Computed values

A Zn atom (bonded to 4 O; 2.39 Å from the defect) at interstitial H (charge +1; as a hydroxyl; nearest metals Zn at 2.2 Å, Zn at 2.4 Å, In at 2.5 Å, Ga at 2.7 Å and Ga at 2.8 Å) in amorphous form of InGaZnO4 was studied in LAK on r2SCAN geometries (remark: such values missed their lab check; a learned potential made the glass), where its ⁶⁷Zn quadrupolar coupling constant C_Q equals 31.6 MHz.
A Zn atom (bonded to 4 O at 1.94 to 2.07 Å) in amorphous Ga-Zn oxide (Ga:Zn = 1:5) (defect-free, quenched sample 1) was studied in LAK on r2SCAN geometries (remark: such values missed their lab check; a learned potential made the glass), where its ⁶⁷Zn quadrupolar coupling constant C_Q equals -16.8 MHz.
Within LAK on r2SCAN geometries, a Zn atom (neighbours O at 1.93, 1.94 and 2.02 Å; H at 1.65 Å; nearest metal Zn at 2.99 Å; 1.65 Å from the defect) at an O vacancy holding one H (charge -1; as H on metal; the missing O was bonded to 1 Ga and 2 Zn; nearest metals Zn at 2.0 Å, Zn at 2.0 Å, Ga at 2.1 Å, In at 2.6 Å and Ga at 3.3 Å) in amorphous oxide with a metal composition of In:Ga:Zn = 5:1:3 (remark: such values missed their lab check; a learned potential made the glass; metals trap two of the electrons, and in HSE06 such forms are almost never as stable as charge +1) is found to have a ⁶⁷Zn quadrupolar coupling constant C_Q of -18.7 MHz and an asymmetry parameter of the nuclear quadrupole interaction of 0.56.
Within r2SCAN meta-GGA, a Zn atom (bonded to 5 O; 2.96 Å from the defect) at interstitial H (charge -1; as H on metal; nearest metals In at 1.9 Å, In at 1.9 Å, In at 2.8 Å, Zn at 3.0 Å and Zn at 3.2 Å) in amorphous oxide with a metal composition of In:Ga:Zn = 5:1:6 (remark: such values missed their lab check; a learned potential made the glass; usually not the lowest form at this charge; the sign means little, as η is near 1) is found to have a ⁶⁷Zn quadrupolar coupling constant C_Q of -10.6 MHz and an asymmetry parameter of the nuclear quadrupole interaction of 0.92.
Within HSE06 on r2SCAN geometries, a Zn atom (bonded to 3 O and 1 H; to 4 O without the defect; 1.96 Å from the defect) at an O vacancy holding two H (charge 0; as two H on metals; the missing O was bonded to 1 Ga and 2 Zn; nearest metals Zn at 1.8 Å, Zn at 1.9 Å, Ga at 2.4 Å, Zn at 3.3 Å and Ga at 3.3 Å) in amorphous oxide with a metal composition of In:Ga:Zn = 1:1:4 (remark: such values missed their lab check; a learned potential made the glass) is found to have a ⁶⁷Zn quadrupolar coupling constant C_Q of 41.2 MHz.
A Zn atom (bonded to 5 O at 1.99 to 2.20 Å) in a-In-Zn-O (cation ratio In:Zn = 1:2) (defect-free quenched configuration #1) was studied in r2SCAN meta-GGA (remark: such values missed their lab check; a learned potential made the glass), where its ⁶⁷Zn quadrupolar coupling constant C_Q equals 8.0 MHz and its asymmetry parameter of the nuclear quadrupole interaction equals 0.82.
A Zn atom (bonded to 4 O at 1.94 to 2.02 Å) (the 2nd highest in coupling of 3 such) in amorphous Ga-Zn oxide (Ga:Zn = 1:2) (defect-free, quenched sample 2) was studied in HSE06 on r2SCAN geometries (remark: such values missed their lab check; a learned potential made the glass), where its ⁶⁷Zn quadrupolar coupling constant C_Q equals -6.1 MHz.
A Zn atom (bonded to 4 O at 1.95 to 2.03 Å) in amorphous oxide with a metal composition of In:Ga:Zn = 4:1:1 (defect-free quenched configuration #2) was studied in r2SCAN with semicore states (remark: such values missed their lab check; a learned potential made the glass), where its ⁶⁷Zn quadrupolar coupling constant C_Q equals -16.9 MHz.